ScAl2Si2 in #164 by r2SCAN meta-GGA → theoretical band gap 0.0 eV
RbTaAs2 in I-42d, on the lattice of KTaAs2 by HSEsol → theoretical band gap 0.8 eV
Li2Tl2STe3 in #5, -1% (001) biaxial strain by HSE06 hybrid DFT → theoretical band gap 1.4 eV
SiTe in #36, (010)-plane biaxial strain: -3%, cell clamped out of plane by rev-vdW-DF2 → theoretical band gap 0.2 eV; vs observed: unstrained SiTe (amorphous): optical gap = 1.24 eV (mobility edge to mobility edge transition, pump-probe reflectivity)
Ba2MgIn3 in #8, P = 1 GPa by DFT (PBEsol) → theoretical band gap 0.0 eV
La2PdIrAl4 in #38 by vdW-DF-cx → theoretical band gap 0.0 eV
AgAu2InSb2 in P-4m2 by TPSS → theoretical band gap 0.0 eV
LiRhO2 in R3m by HSE06 hybrid DFT → theoretical band gap 3.1 eV
Cu2Al3 in #164 by HSE12s → theoretical band gap 0.0 eV
Ca2Co2BSi in Immm by DFT-LDA → theoretical band gap 0.0 eV
Mg2SiO4 in #164, +2.4% uniaxial strain parallel to [1-100] by DFT-LDA → theoretical band gap 4.7 eV; vs observed: unstrained Mg2SiO4 (forsterite, Pnma): band gap = 8.8 eV (298 K, approximate value)
Al6AsN5 in #157 by HSE06 hybrid DFT → theoretical band gap 4.0 eV
chalcopyrite CuBSe2, -4.5% uniaxial strain parallel to [001] by CAM-B3LYP → theoretical band gap 5.0 eV
Ag2HgSiSe4 in #121 by SG4 → theoretical band gap 0.0 eV
AgHg2GaSe4 in #121, in the unit cell of AgCd2GaSe4 by HSE06 hybrid DFT → theoretical band gap 0.6 eV
CdCN2 in #166, [11-20], [1-100] shear strain component = +2.4% by r2SCAN meta-GGA → theoretical band gap 2.7 eV
Nb5Ir in P2/m by HSE12s → theoretical band gap 0.0 eV
RbC2N2Br in #12 by M08-HX → theoretical band gap 8.8 eV
BaAu2O4 in #88, +2.4% uniaxial strain parallel to [001] by PBE0 → theoretical band gap 3.7 eV
Sc2B in R-3m, on the lattice of Y2B by PBEsol+U → theoretical band gap 0.0 eV
CuGePS in #160, [1-100], [11-20] shear strain component = +3.38% by MGGAC (remark: doubtful: so small a gap may close between the k-points) → theoretical band gap 0.0 eV
Li2AuI in Fm-3m by ωB97X → theoretical band gap 3.9 eV
CdZn6S7 in #160 by DFT (PBEsol) → theoretical band gap 1.6 eV
ZrOsGa in #189 by HISS → theoretical band gap 0.0 eV
Ba2AgCu in #160, -3% (11-20) biaxial strain by HISS → theoretical band gap 0.0 eV
FrLiZnPo2 in #119 by HSE06 hybrid DFT → theoretical band gap 1.3 eV
Mg3Te2Cl2 in I213 by HSE06 hybrid DFT → theoretical band gap 3.4 eV
CsAlSe3 in #9, (001)-plane biaxial strain: +1.6%, cell clamped out of plane by HSE06 hybrid DFT → theoretical band gap 2.8 eV
Al6P3AsSb2 in P3m1 by HSE06 hybrid DFT → theoretical band gap 0.9 eV
TiTeSe2S2 in #2, (100)-plane biaxial strain: +3.6%, cell clamped out of plane by optPBE-vdW → theoretical band gap 0.3 eV
TaNb2C in #194 by DFT (PBEsol) → theoretical band gap 0.0 eV
LiSrP in P-6m2 by PBE0 → theoretical band gap 2.1 eV